Computed values

P3 Se1 Te3 Y8 (R-3m, rhombohedral) was studied in r²SCAN+rVV10, where its bulk modulus equals 73 GPa.
Within r²SCAN+rVV10, Fr1 P1 Sn1 (P63mc, hexagonal) is found to have a calculated minimum direct energy gap of 0.66 eV, a calculated band gap in the presence of spin-orbit coupling of 0.58 eV and a calculated minimum direct band gap with spin-orbit coupling of 0.65 eV.
Mg2 Pt8 Sb1 (P4/mmm, tetragonal) was studied in r2SCAN meta-GGA, where its interband contribution to ε2 at 3 eV equals 13 and its interband contribution to ε2 at 5 eV equals 5.3.
CaMgIrGe2 (I-4m2) was studied in r2SCAN meta-GGA, where its 3d-projected local density of states at the Fermi level per eV per calcium atom equals 0.48, its 5d-projected local density of states at the Fermi level per eV per iridium atom equals 1.00, its 4s-projected local density of states at the Fermi level per eV per germanium atom equals 0.045 and its 4p-projected local density of states at the Fermi level per eV per germanium atom equals 0.52.